Simulation summary

According to PBEsol, the band of the Si-O stretch of OH bonded to Si (mixed with the motion of the slab's own bonds; 3 modes per cell) at the reacting site after the step O-H* + SiMe3(NMe2) → O-SiMe3* + HNMe2 on hydroxylated (101) face of α-cristobalite SiO<sub>2</sub> with 4.9 OH nm⁻² present as single silanols (1.6 nm² cell) (remark: such values missed their lab check in r2SCAN+rVV10; the product may have lower forms) has an ω<sub>harm</sub> (intensity-weighted mean) of 953 cm-1.